[rev-vdW-DF2//r2SCAN+rVV10] Ru(0001) (clean surface), reaction Ta(NtBu)(NMe2)3 → Ta(NtBu)(NMe2)2* + NMe2* (Ta(NtBu)(NMe2)3 = (tert-butylimido)tris(dimethylamido)tantalum) at a full inhibitor layer of butanethiol (bound by BuSH → C4H9S* + ½ H2; 5.7 per nm²), less one molecule per cell,, 1.57 nm² of surface per supercell (remark: not checked against measurements; a structure isn't fully relaxed; from a constrained structure, not a true saddle): transition-state energy relative to the separated reactants = 5.09 eV, activation barrier from the adsorbed state = 5.75 eV, shift of the transition-state energy by the inhibitor, inhibited less uninhibited surface, each at its best site = 8.00 eV
[rev-vdW-DF2//r2SCAN+rVV10] W(110) (clean surface), reaction [C4H10Si]H* + HfCl4 → [C4H10Si]HfCl3* + HCl at a full inhibitor layer of butylsilane (bound by SiH3(nBu) → SiC4H11* + ½ H2; 4.7 per nm²), less one molecule per cell,, 1.48 nm² of surface per supercell (remark: not checked against measurements; the reference layer relaxed to a lower form; the top may be a constrained point on the way into the layer): transition-state energy relative to the separated reactants = -0.03 eV